According to r²SCAN+rVV10 shifted to the HSE06 gap, C12H17NO7 (space group C2, No. 5) has a direct absorption edge (α = 1 μm⁻¹) of 6.72 eV, a calculated offset of the absorption onset above the band gap of 0.17 eV, a direct absorption edge (α = 10 μm⁻¹) of 7.70 eV, an absorption coefficient at 589 nm from direct transitions of 0.00 per μm and an ideal solar cell efficiency η (thickness L = 0.5 μm, direct absorption) of 0.0 %.

According to r²SCAN+rVV10 shifted to the HSE06 gap, Li3(SO3)(OH) (space group P21/m, No. 11) has a direct absorption edge (α = 1 μm⁻¹) of 6.89 eV, a calculated offset of the absorption onset above the band gap of 0.29 eV, a direct absorption edge (α = 10 μm⁻¹) of 7.08 eV, an absorption coefficient at 589 nm from direct transitions of 0.00 per μm and an ideal solar cell efficiency η (thickness L = 0.5 μm, direct absorption) of 0.0 %.

At the r²SCAN shifted to the HSE06 gap level, TlY(SeO4)2 (space group C2/m) shows a direct absorption edge (α = 1 μm⁻¹) of 5.79 eV, a calculated offset of the absorption onset above the band gap of 0.24 eV, a direct absorption edge (α = 10 μm⁻¹) of 6.05 eV, an absorption coefficient at 589 nm from direct transitions of 0.00 per μm and an ideal solar cell efficiency η (thickness L = 0.5 μm, direct absorption) of 0.0 %.

According to r²SCAN+rVV10 shifted to the HSE06 gap, C3H16F7N (space group P63, No. 173) has a direct absorption edge (α = 1 μm⁻¹) of 9.72 eV, a calculated offset of the absorption onset above the band gap of 0.25 eV, a direct absorption edge (α = 10 μm⁻¹) of 10.56 eV, an absorption coefficient at 589 nm from direct transitions of 0.00 per μm and an ideal solar cell efficiency η (thickness L = 0.5 μm, direct absorption) of 0.0 %.

At the r²SCAN+rVV10 shifted to the HSE06 gap level, LiLuCl4 (space group P2/c) shows a direct absorption edge (α = 1 μm⁻¹) of 6.38 eV, a calculated offset of the absorption onset above the band gap of 0.23 eV, a direct absorption edge (α = 10 μm⁻¹) of 6.70 eV, an absorption coefficient at 589 nm from direct transitions of 0.00 per μm and an ideal solar cell efficiency η (thickness L = 0.5 μm, direct absorption) of 0.0 %.

According to r²SCAN+rVV10 shifted to the HSE06 gap, HgSn2Br6 (space group C2/m, No. 12) has a direct absorption edge (α = 1 μm⁻¹) of 2.95 eV, a calculated offset of the absorption onset above the band gap of 0.31 eV, a direct absorption edge (α = 10 μm⁻¹) of 3.63 eV, an absorption coefficient at 589 nm from direct transitions of 0.00 per μm and an ideal solar cell efficiency η (thickness L = 0.5 μm, direct absorption) of 4.6 %.

According to r²SCAN shifted to the HSE06 gap, Li3Sc2(PO4)3 (space group P21/c, No. 14) has a direct absorption edge (α = 1 μm⁻¹) of 7.12 eV, a calculated offset of the absorption onset above the band gap of 0.14 eV, a direct absorption edge (α = 10 μm⁻¹) of 7.27 eV, an absorption coefficient at 589 nm from direct transitions of 0.00 per μm and an ideal solar cell efficiency η (thickness L = 0.5 μm, direct absorption) of 0.0 %.

At the r²SCAN+rVV10 shifted to the HSE06 gap level, C6H16MgO8 (space group P21/c) shows a direct absorption edge (α = 1 μm⁻¹) of 7.28 eV, a calculated offset of the absorption onset above the band gap of 0.03 eV, a direct absorption edge (α = 10 μm⁻¹) of 7.53 eV, an absorption coefficient at 589 nm from direct transitions of 0.00 per μm and an ideal solar cell efficiency η (thickness L = 0.5 μm, direct absorption) of 0.0 %.